We ran harmonic transition-state theory on rev-vdW-DF2 on the reaction CH3CH2OH* → CH3CHOH* + H* on Ru(0001) precovered with 1.3 cod per nm² (1.59 nm² cell, cod: 1,5-cyclooctadiene) (remark: this method missed its lab check on clean surfaces' barriers) and found that its log10 of the forward rate coefficient in s⁻¹ at 200 °C is 5.5, its log10 of the forward rate coefficient in s⁻¹ at 300 °C is 6.7, its log10 of the forward rate coefficient in s⁻¹ at 400 °C is 7.5 and its lg(k_rev/s⁻¹) at 300 °C, site-normalised, unit coverages is 5.2.

When the dissociation of adsorbed MoO2I2 into adsorbed MoO2I and I on I-precovered Mo(321) (5.4 I atoms per nm²) (supercell area of 1.11 nm²) is calculated with harmonic transition-state theory on r2SCAN+rVV10//rev-vdW-DF2 (remark: the same calculation in rev-vdW-DF2 missed its lab check on clean surfaces' barriers; the layer rearranges into a higher form than its reference, and a lower one may exist; the saddle has no imaginary mode on a rigid slab; may be too fast, as any rise to the separated fragments isn't counted), the log10 of the forward rate coefficient in s⁻¹ at 200 °C is -3.9, the log10 of the forward rate coefficient in s⁻¹ at 300 °C is -1.0 and the log10 of the forward rate coefficient in s⁻¹ at 400 °C is 1.1.

We ran harmonic transition-state theory on optB88-vdW//rev-vdW-DF2 on CH3CO* → CH3* + CO* on Rh(111) precovered with 11.9 O atoms/nm² (supercell area of 1.01 nm²) (remark: the same calculation in rev-vdW-DF2 missed its lab check on clean surfaces' barriers) and found that its log10 of the forward rate coefficient in s⁻¹ at 200 °C is -1.0, its log10 of the forward rate coefficient in s⁻¹ at 300 °C is 1.4, its log10 of the forward rate coefficient in s⁻¹ at 400 °C is 3.1 and its lg(k_rev/s⁻¹) at 300 °C, site-normalised, unit coverages is -2.6.

When the reaction Ir(MeCp)(cod)* → Ir(cyclo[CCH2CH2CHCHCH2CH2CH])(MeCp)* + H* on Ir(211) precovered with 7.7 CO per nm² (1.82 nm² cell, cod: 1,5-cyclooctadiene) is calculated with harmonic transition-state theory on r2SCAN+rVV10//rev-vdW-DF2 (remark: the same calculation in rev-vdW-DF2 missed its lab check on clean surfaces' barriers; may be too fast, as any rise to the separated fragments isn't counted), the log10 of the forward rate coefficient in s⁻¹ at 200 °C is 3.2, the log10 of the forward rate coefficient in s⁻¹ at 300 °C is 4.5, the log10 of the forward rate coefficient in s⁻¹ at 400 °C is 5.4 and the log10 of the unblocked reaction probability per gas-surface encounter at 300 °C (no blocking by the layer) is 0.0.